Calculations on PtCd3 (space group Pmmm) (using the PtAu3 cell parameters) with r²SCAN yield an electron-phonon coupling parameter of 0.234 and an electron mean free path at 300 K of 24.37 nm.

With HSE06, we obtain for Ba2Al4Si3Sn (space group P-4m2) a volume of 23.2 Å3/atom.

With r²SCAN+D3(BJ), we obtain for Ca4GeAs (space group P4/mmm) a density of states within about 0.2 eV of the Fermi energy of 0.400 states/eV per atom.

Calculations on Ba3SrO8 (space group Immm) with r²SCAN yield a volume of 16.0 Å3/atom.

Calculations on V2CGe (space group P63/mmc) (at 3 GPa) with HSE06 yield a computed electronic band gap of 0.00 eV. Experiment gives V2CGe (MAX phase, P63/mmc) at ambient pressure a band gap of 0 eV (a metal, no gap).

With Stillinger-Weber (force field), we obtain for Cd4STeSe2 (space group Pc) a B0 of 52 GPa.

With PET-OMat-S (machine-learned potential), we obtain for Ni3PtAl4 (space group Pmmm) a volume of 12.8 Å3/atom.

Calculations on CdMg3SeTe3 (space group R3m) (under an applied pressure of 2 GPa) with GGA-PBEsol yield a lowest optical-branch frequency at the BZ center (negative for an imaginary mode) of 23.44 cm⁻¹.

Calculations on KAuS2 (space group P4/mbm) with HSE06 yield a computed electronic band gap of 2.06 eV.

With r²SCAN+D3(BJ), we obtain for Hf2Se3Te (space group P3m1) a unit-cell edge length a of 3.800 Å, a lattice constant c of 12.74 Å, a ρ of 7.516 g/cm³, a mean nearest-neighbour (NN) spacing of 2.702 Å, a shortest bond length from Te to its first coordination sphere of 2.874 Å and a maximum first-shell bond length around tellurium of 2.874 Å.

With r²SCAN+SOC, we obtain for InGa2Al3As4Sb2 (space group Cm) (uniaxial [100] strain of -3%) a computed electronic band gap of 0.37 eV.

With PET-OMat-S (machine-learned potential), we obtain for Au2AgGa2 (space group P-3m1) a lowest optical-branch frequency at the BZ center (negative for an imaginary mode) of 40.51 cm⁻¹.

Calculations on zinc-blende CdTe (space group F-43m) (+1% uniaxial strain along [111], other dimensions held) with Stillinger-Weber (force field) yield a ΔE vs. the undeformed cell of 0.777 meV atom⁻¹ and a σ_uniaxial (tensile > 0) of 0.730 GPa.

Calculations on Ba2N2Br (space group C2/c) (uniaxial [100] strain of -2.4%) with HISS yield a volume of 24.6 Å3/atom.

Calculations on Zn6Ta3VO16 (space group Cm) with HSE06 yield a volume of 12.0 Å3/atom.

With TM, we obtain for YRhTe (space group F-43m) (under biaxial strain of -2.4% in the (111) plane, other dimensions fixed) a ΔE vs. the undeformed cell of 22.04 meV atom⁻¹ and a direction-averaged in-plane stress σip (positive for tension) of -6.843 GPa.